amorphous In-Ga-Zn oxide (In:Ga:Zn = 4:2:3), O atom (bonded to 1 In, 2 Ga and 1 Zn; to 1 In and 2 Ga without the defect; 3.50 Å from the defect) at interstitial H (charge +1; as a hydroxyl; nearest metals Zn at 2.5 Å, Zn at 2.5 Å, In at 2.5 Å, Ga at 2.8 Å and Ga at 2.8 Å) by LAK on r2SCAN geometries (remark: such values missed their lab check; a learned potential made the glass) → ¹⁷O quadrupolar coupling constant C_Q 3.18 MHz
a-InZnO (In:Zn = 1:3), O atom (bonded to 2 In and 2 Zn at 2.06 to 2.20 Å), no defects, quench #1 by HSE06 on r2SCAN geometries (remark: such values missed their lab check; a learned potential made the glass) → ¹⁷O quadrupolar coupling constant C_Q -3.78 MHz
amorphous InGaZnO4, O atom (bonded to 1 In, 1 Ga and 2 Zn; 3.01 Å from the defect) at an O vacancy holding one H (charge -1; as H on metal; the missing O was bonded to 1 In, 1 Ga and 1 Zn; nearest metals Ga at 1.8 Å, Zn at 2.1 Å, In at 2.6 Å, Zn at 2.7 Å and Zn at 3.3 Å) by r²SCAN (remark: such values missed their lab check; a learned potential made the glass; it may ionize in a larger cell; metals trap two of the electrons, and in HSE06 such forms are almost never as stable as charge +1; includes a lasting rearrangement of the glass) → ¹⁷O quadrupolar coupling constant C_Q -2.54 MHz, quadrupolar asymmetry 0.81
a-GaZnO (Ga:Zn = 1:1), O atom (bonded to 2 Ga and 1 Zn; to 2 Ga without the defect; 3.22 Å from the defect) at an O vacancy holding two H (charge 0; as two H on metals; the missing O was bonded to 2 Ga and 2 Zn; nearest metals Ga at 1.9 Å, Zn at 2.3 Å, Zn at 2.7 Å, Zn at 3.0 Å and Ga at 3.0 Å) by r²SCAN (remark: such values missed their lab check; a learned potential made the glass) → ¹⁷O quadrupolar coupling constant C_Q 5.26 MHz, quadrupolar asymmetry 0.77
amorphous In-Ga-Zn-O (In:Ga:Zn = 2:1:1), O atom (bonded to 1 In and 2 Ga at 1.86 to 2.19 Å) (the higher in coupling of 2 such), no defects, quench #6 by HSE06 on r2SCAN geometries (remark: such values missed their lab check; a learned potential made the glass) → ¹⁷O quadrupolar coupling constant C_Q 5.91 MHz
a-InGaO (In:Ga = 1:5), O atom (of a hydroxyl; neighbours Ga at 1.85 Å (which has 4 O), Ga at 1.97 Å (5 O); H at 1.019 Å; 1.02 Å from the defect) at interstitial H (charge -1; as a hydroxyl; nearest metals Ga at 2.5 Å, Ga at 2.5 Å, Ga at 2.7 Å, Ga at 3.0 Å and Ga at 3.1 Å) by LAK on r2SCAN geometries (remark: such values missed their lab check; a learned potential made the glass; metals trap two of the electrons, and in HSE06 such forms are almost never as stable as charge +1; includes a lasting rearrangement of the glass) → ¹⁷O quadrupolar coupling constant C_Q 6.45 MHz, quadrupolar asymmetry 0.48
a-InGaO (In:Ga = 1:2), O atom (bonded to 2 In and 1 Ga; 2.70 Å from the defect) at interstitial H (charge -1; as a hydroxyl; nearest metals In at 2.4 Å, In at 2.7 Å, In at 2.7 Å, In at 2.8 Å and In at 3.0 Å) by LAK on r2SCAN geometries (remark: such values missed their lab check; a learned potential made the glass; it may ionize in a larger cell; metals trap two of the electrons, and in HSE06 such forms are almost never as stable as charge +1; includes a lasting rearrangement of the glass) → ¹⁷O quadrupolar coupling constant C_Q 4.62 MHz
a-InZnO (In:Zn = 5:1), O atom (bonded to 4 In; 3.06 Å from the defect) at interstitial H (charge -1; as a hydroxyl; nearest metals In at 2.7 Å, In at 2.8 Å, In at 2.8 Å, In at 2.8 Å and In at 2.9 Å) by LAK on r2SCAN geometries (remark: such values missed their lab check; a learned potential made the glass; metals trap two of the electrons, and in HSE06 such forms are almost never as stable as charge +1; includes a lasting rearrangement of the glass) → ¹⁷O quadrupolar coupling constant C_Q -1.05 MHz
amorphous In-Ga-Zn-O (In:Ga:Zn = 4:1:1), O atom (bonded to 4 In; 3.90 Å from the defect) at interstitial H (charge -1; as a hydroxyl; nearest metals In at 2.5 Å, Zn at 2.6 Å, In at 2.7 Å, In at 2.7 Å and In at 3.0 Å) by HSE06 on r2SCAN geometries (remark: such values missed their lab check; a learned potential made the glass; it may ionize in a larger cell; metals trap two of the electrons, and in HSE06 such forms are almost never as stable as charge +1) → ¹⁷O quadrupolar coupling constant C_Q -2.13 MHz
a-GaZnO (Ga:Zn = 1:5), O atom (bonded to 4 Zn; 3.26 Å from the defect) at interstitial H (charge -1; as a hydroxyl; nearest metals Zn at 2.4 Å, Zn at 2.4 Å, Zn at 2.6 Å, Zn at 2.6 Å and Zn at 3.3 Å) by HSE06 on r2SCAN geometries (remark: such values missed their lab check; a learned potential made the glass; it may ionize in a larger cell; metals trap two of the electrons, and in HSE06 such forms are almost never as stable as charge +1; includes a lasting rearrangement of the glass) → ¹⁷O quadrupolar coupling constant C_Q 1.80 MHz
amorphous In-Ga-Zn-O (In:Ga:Zn = 2:2:1), O atom (bonded to 1 In and 2 Ga; to 2 In and 2 Ga without the defect; 1.64 Å from the defect) at interstitial H (charge -1; as a hydroxyl; nearest metals Zn at 2.4 Å, Ga at 2.5 Å, In at 2.5 Å, In at 3.0 Å and Ga at 3.2 Å) by HSE06 on r2SCAN geometries (remark: such values missed their lab check; a learned potential made the glass; it may ionize in a larger cell; metals trap two of the electrons, and in HSE06 such forms are almost never as stable as charge +1; the sign means little, as η is near 1) → ¹⁷O quadrupolar coupling constant C_Q 4.16 MHz
amorphous In-Zn oxide (In:Zn = 1:5), O atom (of a hydroxyl; neighbours Zn at 2.00 Å (which has 5 O), Zn at 2.00 Å (4 O), Zn at 2.02 Å (4 O); H at 1.022 Å; 1.02 Å from the defect) at interstitial H (charge +1; as a hydroxyl; nearest metals Zn at 2.4 Å, Zn at 2.4 Å, Zn at 2.4 Å, Zn at 2.5 Å and Zn at 2.5 Å) by LAK on r2SCAN geometries (remark: such values missed their lab check; a learned potential made the glass) → ¹⁷O quadrupolar coupling constant C_Q -3.61 MHz, quadrupolar asymmetry 0.45
amorphous In-Ga-Zn-O (In:Ga:Zn = 3:1:1), O atom (bonded to 2 In and 1 Ga; 2.65 Å from the defect) at interstitial H (charge -1; as H on metal; nearest metals Ga at 1.7 Å, In at 1.8 Å, Zn at 2.7 Å, In at 3.2 Å and In at 3.3 Å) by r²SCAN (remark: such values missed their lab check; a learned potential made the glass; usually not the lowest form at this charge) → ¹⁷O quadrupolar coupling constant C_Q 2.87 MHz, quadrupolar asymmetry 0.62
amorphous In-Ga-Zn oxide (In:Ga:Zn = 1:2:1), O atom (bonded to 3 Ga; 3.32 Å from the defect) at an O vacancy holding two H (charge 0; as two H on metals; the missing O was bonded to 3 In; nearest metals In at 2.1 Å, In at 2.1 Å, In at 2.1 Å, Ga at 3.2 Å and Zn at 3.7 Å) by r²SCAN (remark: such values missed their lab check; a learned potential made the glass) → ¹⁷O quadrupolar coupling constant C_Q 6.27 MHz, quadrupolar asymmetry 0.25
amorphous In-Ga-Zn oxide (In:Ga:Zn = 1:3:6), O atom (bonded to 1 In, 1 Ga and 2 Zn; 2.66 Å from the defect) at an O vacancy holding two H (charge 0; as two H on metals; the missing O was bonded to 1 Ga and 3 Zn; nearest metals Ga at 1.9 Å, Zn at 2.0 Å, Zn at 2.0 Å, Zn at 2.3 Å and Ga at 3.4 Å) by LAK on r2SCAN geometries (remark: such values missed their lab check; a learned potential made the glass) → ¹⁷O quadrupolar coupling constant C_Q 3.43 MHz
amorphous In-Ga-Zn-O (In:Ga:Zn = 1:1:2), O atom (bonded to 1 In, 1 Ga and 1 Zn at 1.81 to 2.10 Å), no defects, quench #1 by r2SCAN with semicore states (remark: such values missed their lab check; a learned potential made the glass) → ¹⁷O quadrupolar coupling constant C_Q 5.40 MHz